Computed values

| compound | symmetry | theory | plasma frequency [eV] | rms Fermi velocity [×10⁵ m/s] | resistivity times mean free path [×10⁻¹⁶ Ω m²] | lowest plasma frequency [eV] | highest plasma frequency [eV] | resistivity times mean free path along best axis [×10⁻¹⁶ Ω m²] |
|---|---|---|---|---|---|---|---|---|
| Cu2AsSe2S | Cmc21 | DFT (r2SCAN) | 2.35 | 2.86 | 26.8 | 1.74 | 2.98 | 17.5 |
| Mo5Ta | No. 65 | DFT (r2SCAN) | 7.29 | 8.46 | 8.27 | 7.16 | 7.37 | 7.87 |